1. Mn5Mo3Zr2Hf2 (space group R-3m): r²SCAN modulus of rigidity (G) 75 GPa, Young's modulus of elasticity 187 GPa
2. RhRe6B (space group P-6m2): r²SCAN formation energy from the elements -0.10 eV per atom
3. ZnCu2Ge2 (space group P-3m1): r²SCAN mass density 6.80 g/cm^3, E_coh 3.33 eV per atom, total DOS at the Fermi energy 0.227 per eV per atom
4. AlGa5Mo12Ta6B24 (space group Pmmm): r²SCAN net magnetic moment μ 0.00 μB per atom
5. WIn4O5 (space group P4/nmm): r²SCAN net magnetic moment μ 0.00 μB per atom
6. ScMo2N3 (space group Cmcm): r²SCAN formation energy from the elements -1.01 eV per atom
7. ReLi2I6 (space group P-31m): r²SCAN formation energy from the elements -0.56 eV per atom
8. Na3PbTe (space group R-3m): r2SCAN+rVV10 formation energy from the elements -0.72 eV per atom
9. In3ScS6 (space group P21/m): r2SCAN+rVV10 formation energy from the elements -1.11 eV per atom
10. ThFe12O20 (space group F23): r2SCAN+U energy gain of the lowest magnetic state found (collinear or noncollinear) over the trial's own order 7.3 meV per magnetic atom, stabilisation energy of non-collinear magnetic order at fixed crystal structure 10.9 meV per magnetic atom, angle between the closest noncollinear magnetic moments 115 degrees, noncollinear stabilization energy relative to the most stable collinear configuration 6.6 meV per magnetic atom, noncoplanar stabilization energy relative to the most stable coplanar or collinear spin configuration 4.5 meV per magnetic atom, energy of the FM state above the lowest magnetic order (collinear or noncollinear) 317 meV per magnetic atom
11. WHfO4 (space group P-1): r2SCAN+U bulk modulus B 112 GPa
12. CoMgS2 (space group P21/m): r2SCAN+rVV10 maximum on-site magnetic moment 1.69 Bohr magnetons, saturation magnetization 0.00 T, Fermi-level spin polarization magnitude 0.00 %
13. Nb2Ti3Sb (space group P-3c1): r²SCAN formation energy from the elements -0.31 eV per atom
14. BeCN2 (space group Pc): r²SCAN mass density 2.20 g/cm^3, energy relative to the most stable decomposition products 5 meV/atom, E_coh 5.84 eV per atom
15. BeFeSi2 (space group Fm-3m): r²SCAN mass density 4.91 g/cm^3, energy relative to the most stable decomposition products 438 meV/atom, E_coh 4.23 eV per atom, total DOS at the Fermi energy 0.26 per eV per atom
16. Re3C (space group R-3m): r²SCAN formation energy from the elements 0.36 eV per atom
17. Ti4O7 (space group P1): r2SCAN+U energy lowering from the most stable collinear to a spiral spin structure 0.0 meV per magnetic atom, angular deviation δθ from collinearity for the nearest twisted spin pair in the magnetic spiral 0.00 degrees, spin-spiral rotation angle per unit length 0 ° per nm
18. MnTiSc3P5 (space group R-3m): r2SCAN+rVV10 formation energy from the elements -1.38 eV per atom
19. SnHgNaK (space group P21/m): r2SCAN+rVV10 bulk modulus B 19 GPa
20. WZrSe4 (space group P2/m): r2SCAN+rVV10 mass density 6.87 g/cm^3, energy relative to the most stable decomposition products 87 meV/atom, E_coh 5.20 eV per atom, total DOS at the Fermi energy 0.06 per eV per atom
21. Cu3Ti3Sb4 (space group R3m): r2SCAN+rVV10 (remark: the magnetic order is undecided) net magnetic moment μ 0.12 μB per atom
22. TcMo4WC6 (space group P-62m): r²SCAN atomic volume 10.2 Å³ per atom
23. CuLaSrN2 (space group P4mm): r²SCAN mass density 5.89 g/cm^3, energy relative to the most stable decomposition products 11 meV/atom, E_coh 4.77 eV per atom, total DOS at the Fermi energy 0.06 per eV per atom
24. GaCl2F (space group Cmc21): r2SCAN+rVV10 atomic volume 26.6 Å³ per atom